| formula | method | remark | zero-frequency dielectric constant |
|---|---|---|---|
| amorphous Sn46Mg28Zn14In12 oxide | r2SCAN meta-GGA | a learned potential made the glass | 13.9 |
| a-Si0.68Ca0.32O1.16N0.347 | r2SCAN meta-GGA | a learned potential made the glass | 8.61 |
| amorphous 52GeO2·30ZrO2·18TiO2 | r2SCAN meta-GGA | a learned potential made the glass | 12.8 |
| amorphous 18ZnO·5GeO2·77TeO2 | r2SCAN meta-GGA | a learned potential made the glass | 19.3 |
| amorphous Hf68Ti22Sc10 oxide | r2SCAN meta-GGA | a learned potential made the glass | 23.2 |
| a-Si35C42H23 (at.%, ρ = 2.383 g/cm³) | r2SCAN meta-GGA | a learned potential made the glass | 8.77 |
| amorphous 53.8Al2O3·18.5ZrO2·16.9BaO·10.8SiO2 | r2SCAN meta-GGA | a learned potential made the glass | 9.88 |
| amorphous Hf27Ta27Ti24Nb22 oxide | r2SCAN meta-GGA | a learned potential made the glass | 20.0 |
| a-SiO0.461N1.026 | r2SCAN meta-GGA | a learned potential made the glass | 6.93 |
| amorphous 29.7Y2O3·31.9SiO2·15.2Lu2O3·23.2HfO2 | r2SCAN meta-GGA | a learned potential made the glass | 14.4 |
| a-(ZrO2)0.59(HfO2)0.41 | r2SCAN meta-GGA | a learned potential made the glass | 22.8 |
| amorphous 81SiO2·14.3B2O3·4.8Al2O3 | r2SCAN meta-GGA | a learned potential made the glass | 4.10 |